PBEsol predicts that MnFe$_2$SiGe [Pm] has a density of states N(E) averaged over approximately E$_F$ ± 0.4 eV of 0.931 states/eV per atom, an electron spin polarization in an energy window around E$_F$ of -24.06 %, a largest atomic spin magnetic moment of 2.448 μ_B and an energy per atom referenced to the P2/m atomic arrangement of 0.204 meV atom⁻¹.
TPSS predicts that Zr$_4$Co$_3$NiSi$_4$ [Pm] has a density of states N(E) averaged over approximately E$_F$ ± 0.4 eV of 0.692 states/eV per atom.
AM05 gives Ag$_{10}$Au$_2$In$_3$Bi [Pmmm] a density of states N(E) averaged over approximately E$_F$ ± 0.4 eV of 0.318 states/eV per atom.
PBEsol predicts that CoAlPb [Pnma] has a density of states N(E) averaged over approximately E$_F$ ± 0.4 eV of 0.646 states/eV per atom.
PBEsol predicts that CrHgO$_2$ [R$\bar{3}$m] (spin spiral, turn angle 90°) has a density of states N(E) averaged over approximately E$_F$ ± 0.4 eV of 0.728 states/eV per atom, a largest atomic spin magnetic moment of 2.169 μ_B and an energy relative to the ferromagnetically initialized state of 105.4 meV per Cr atom.
SCAN+rVV10 gives TaWSSe3 [P-3m1] (at 4 GPa) a density of states N(E) averaged over approximately E$_F$ ± 0.4 eV of 0.321 states/eV per atom.
WC predicts that AgCuHgGeSe$_4$ [Ama2] ([100] axis strained uniaxially by +1.2%) has a density of states N(E) averaged over approximately E$_F$ ± 0.4 eV of 0.417 states/eV per atom.
TASK predicts that Ag$_2$CrO$_2$ [P$\bar{3}$m1] (FM configuration) has a density of states N(E) averaged over approximately E$_F$ ± 0.4 eV of 0.337 states/eV per atom, an electron spin polarization in an energy window around E$_F$ of 86.46 % and a largest atomic spin magnetic moment of 2.921 μ_B.
r2SCAN gives RhAgP$_2$O$_8$ [C2/m] (remark: doubtful) a density of states N(E) averaged over approximately E$_F$ ± 0.4 eV of 0.427 states/eV per atom.
HSE06 gives Mn2Co2PtNi3 [C2/m] (remark: not the ground state) a density of states N(E) averaged over approximately E$_F$ ± 0.4 eV of 0.331 states/eV per atom and a largest atomic spin magnetic moment of 4.047 μ_B.
HSE06 gives PuGe2 [C2/c] (+0.75% uniaxial strain along [001]) a density of states N(E) averaged over approximately E$_F$ ± 0.4 eV of 0.342 states/eV per atom and a largest atomic spin magnetic moment of 4.918 μ_B.
MVS predicts that In3Al2GaN5As [Cm] (-0.5% uniaxial strain along [010]) has a density of states N(E) averaged over approximately E$_F$ ± 0.4 eV of 0.068 states/eV per atom.
LAK predicts that W$_4$CoP [P4/mcc] has a density of states N(E) averaged over approximately E$_F$ ± 0.4 eV of 0.403 states/eV per atom.
SCAN+rVV10 predicts that NiPt3Si8 [Pm-3m] (+2.4% biaxial strain in the (110) plane) has a density of states N(E) averaged over approximately E$_F$ ± 0.4 eV of 0.286 states/eV per atom and an average in-plane normal stress (+ tensile, − compressive) of 5.227 GPa.
PBEsol gives VCd$_{12}$ [Im$\bar{3}$] a density of states N(E) averaged over approximately E$_F$ ± 0.4 eV of 0.484 states/eV per atom, an electron spin polarization in an energy window around E$_F$ of 14.58 % and a largest atomic spin magnetic moment of 2.337 μ_B.
r2SCAN gives AuIn2 [Pnma] (+2% biaxial strain in the (010) plane) (remark: doubtful) a density of states N(E) averaged over approximately E$_F$ ± 0.4 eV of 0.374 states/eV per atom and an E$_{strain}$ of 4.413 meV atom⁻¹.
vdW-DF-C09 predicts that Mg$_2$TaO$_3$ [Immm] (at the lattice parameters of Mg$_2$VO$_3$) (remark: doubtful: a missing or small moment may come from starting with too little spin, or none) has a density of states N(E) averaged over approximately E$_F$ ± 0.4 eV of 0.310 states/eV per atom.
r2SCAN predicts that Ba$_3$NbFe$_2$S$_9$ [P$\bar{3}$m1] (pressurized to 2 GPa) has a density of states N(E) averaged over approximately E$_F$ ± 0.4 eV of 0.417 states/eV per atom, an electron spin polarization in an energy window around E$_F$ of -26.71 % and a largest atomic spin magnetic moment of 3.415 μ_B.
PBEsol+SOC predicts that YCoAl4 [Cmcm] has a density of states N(E) averaged over approximately E$_F$ ± 0.4 eV of 0.390 states/eV per atom.
LDA (VWN) predicts that Pt$_3$Ni$_2$CuAl$_6$ [Cmmm] (under biaxial strain of -2.25% in the (001) plane) has a density of states N(E) averaged over approximately E$_F$ ± 0.4 eV of 0.366 states/eV per atom.
PBEsol predicts that Y$_4$GeBiSe$_2$ [Imma] (Imma-type order, 46% pairs of dissimilar atoms) has a density of states N(E) averaged over approximately E$_F$ ± 0.4 eV of 0.288 states/eV per atom and an energy per atom referenced to the P2/m atomic arrangement of 0.717 meV atom⁻¹.
r2SCAN predicts that Ge6Si5C3 [Cm] has a density of states N(E) averaged over approximately E$_F$ ± 0.4 eV of 0.051 states/eV per atom.
MS1 gives Au$_8$Bi$_2$Sb [C2/m] a density of states N(E) averaged over approximately E$_F$ ± 0.4 eV of 0.377 states/eV per atom.
HSE12s gives MnPd$_4$Ag [P$\bar{1}$] (at the lattice parameters of MnPd$_4$Cu) a density of states N(E) averaged over approximately E$_F$ ± 0.4 eV of 0.300 states/eV per atom and a largest atomic spin magnetic moment of 4.516 μ_B.
TASK gives Ta$_6$WMo [Fmmm] a density of states N(E) averaged over approximately E$_F$ ± 0.4 eV of 0.994 states/eV per atom.
r2SCAN+SOC predicts that Al4Cu2NbW [C2] has a density of states N(E) averaged over approximately E$_F$ ± 0.4 eV of 0.554 states/eV per atom.
PBEsol predicts that VSnO4 [I41md] (spins up-up-down-down) has a density of states N(E) averaged over approximately E$_F$ ± 0.4 eV of 0.411 states/eV per atom, a largest atomic spin magnetic moment of 0.901 μ_B and a ΔE vs. the state converged from a ferromagnetic initial guess of 47.97 meV per V atom.
PBEsol predicts that WMo$_4$Si$_3$ [I4/mcm] (+1.5% shear, axes [100] and [001]) has a density of states N(E) averaged over approximately E$_F$ ± 0.4 eV of 0.659 states/eV per atom, an E$_{strain}$ of 1.084 meV atom⁻¹ and a shearing stress (τ) of 1.647 GPa.
r2SCAN predicts that silver aluminium telluride [Amm2] has a density of states N(E) averaged over approximately E$_F$ ± 0.4 eV of 0.148 states/eV per atom.
LDA gives CoNi$_4$Si$_{10}$ [C2/m] (-3% strain along the [001] axis, no transverse cell relaxation) a density of states N(E) averaged over approximately E$_F$ ± 0.4 eV of 0.226 states/eV per atom.
rev-vdW-DF2 gives Ti$_5$S$_4$Se$_6$ [C2/m] (C2/m-type order, 23% pairs of dissimilar atoms) a density of states N(E) averaged over approximately E$_F$ ± 0.4 eV of 0.350 states/eV per atom and a relative energy vs. the C2/m ordering with 53% heteroatomic pairs of 2.086 meV atom⁻¹.
r2SCAN+rVV10 predicts that Ta$_2$Sn$_2$S$_7$Se [P3m1] (+4.5% shear, axes [11$\bar{2}$0] and [1$\bar{1}$00]) has a density of states N(E) averaged over approximately E$_F$ ± 0.4 eV of 0.299 states/eV per atom, an E$_{strain}$ of 7.514 meV atom⁻¹ and a shearing stress (τ) of 2.532 GPa.